Calculated properties

| compound | space group | system | theory | remark | result |
|---|---|---|---|---|---|
| FeSi-type ruthenium monosilicide | P2_13 | Al in an interstitial position, using elemental reference phases for the atomic chemical potentials | rev-vdW-DF2 with HSE06 band edges | an unsure finite-size correction; a lower state may be missing; not checked against measurements | E_form (EF at midgap) 4.33 eV; most stable charge state with the Fermi level at midgap 2 e |
| amorphous InGaZnO4 of low density (5.24 g/cm³) | - | Zn atom (bonded to 4 O at 1.88 to 2.06 Å), defect-free, quenched sample 5 | r²SCAN | such values missed their lab check; a learned potential made the glass | C_Q(⁶⁷Zn) 25.5 MHz; electric field gradient asymmetry parameter 0.27 |
| gas-phase dissociation SiMe3(NCO)⁻ → SiMe2(NCO)⁻ + CH3 | - | - | ωB97M-V//ωB97X-D3(BJ) | not checked against measurements; the ion is at best metastable; a dipole-bound anion wouldn't show in this basis | 0 K dissociation energy 1.82 eV |
| amorphous In-Ga mixed oxide with a molar In-to-Ga ratio of 1:5 | - | O atom (bonded to 3 Ga; 2.75 Å from the defect) (the lower in coupling of 2 such) at an O vacancy holding one H (charge -1; as H on metal; the missing O was bonded to 3 Ga; nearest metals Ga at 1.6 Å, In at 1.8 Å, Ga at 2.1 Å, Ga at 3.1 Å and Ga at 3.4 Å) | r²SCAN | such values missed their lab check; a learned potential made the glass; metals trap two of the electrons, and in HSE06 such forms are almost never as stable as charge +1 | C_Q(¹⁷O) 4.76 MHz; electric field gradient asymmetry parameter 0.53 |